Calculations on Tl2MnSiS4 [I-42m] (on the lattice of Tl2MnSiSe4) with DFT-r2SCAN yield a largest on-site spin moment of 4.457 Bohr magnetons.